{"compound": "HfZr₃P₄", "space_group": "Pm3̄m", "method": "PET-OMAD-S (machine-learned potential)", "lowest optical phonon at the zone centre (negative if imaginary) [cm⁻¹]": 71.75}
{"compound": "MgHg₃SSe₂Te", "space_group": "Cm", "system": "+1.2% (100) biaxial strain", "method": "r²SCAN", "lowest optical phonon at the zone centre (negative if imaginary) [cm⁻¹]": 21.18}
{"compound": "CaMg₂P₂O₈", "space_group": "P3̄", "method": "r2SCAN+D4", "lowest optical phonon at the zone centre (negative if imaginary) [cm⁻¹]": 84.40, "mean electronic relative permittivity": 2.409, "long-wavelength refractive index (mean over directions)": 1.552, "birefringence (extraordinary less ordinary index)": 0.001}
{"compound": "Ge₄SF₆", "space_group": "R3", "system": "at 6 gigapascals", "method": "rVV10", "remark": "doubtful: it relaxed to a cell whose proportions differ from the given one's by over 8%", "lowest optical phonon at the zone centre (negative if imaginary) [cm⁻¹]": 81.44}
{"compound": "Ba₂SrCa₇Zn₂", "space_group": "I4mm", "method": "GGA-PBEsol", "lowest optical phonon at the zone centre (negative if imaginary) [cm⁻¹]": 35.28}
{"compound": "InGa₄AlSb₆", "space_group": "P3m1", "method": "r²SCAN", "lowest optical phonon at the zone centre (negative if imaginary) [cm⁻¹]": 27.89}
{"compound": "Ir₅InAl₄", "space_group": "P4/mmm", "method": "PET-MAD-S 1.6 (machine-learned potential)", "lowest optical phonon at the zone centre (negative if imaginary) [cm⁻¹]": 52.19}
{"compound": "NaTlCdS₂", "space_group": "C2/m", "method": "GGA-PBEsol", "lowest optical phonon at the zone centre (negative if imaginary) [cm⁻¹]": 31.24}
{"compound": "Mg₆PbO₈", "space_group": "Fm3̄m", "method": "PBEsol+D3(BJ)", "lowest optical phonon at the zone centre (negative if imaginary) [cm⁻¹]": 146.7, "mean electronic relative permittivity": 3.568, "long-wavelength refractive index (mean over directions)": 1.889, "birefringence (extraordinary less ordinary index)": 0.000}
{"compound": "Na₆OS₂", "space_group": "P3̄m1", "method": "SevenNet-l3i5+D3(BJ) (machine-learned potential)", "lowest optical phonon at the zone centre (negative if imaginary) [cm⁻¹]": -77.27}
{"compound": "ScBiS₃", "space_group": "R3c", "method": "HSE", "lowest optical phonon at the zone centre (negative if imaginary) [cm⁻¹]": 46.54}
{"compound": "antiperovskite Ca₃SnO", "space_group": "Pm3̄m", "system": "(111) plane strained biaxially by +1.5%, remaining dimensions unchanged", "method": "HSE", "lowest optical phonon at the zone centre (negative if imaginary) [cm⁻¹]": 105.1}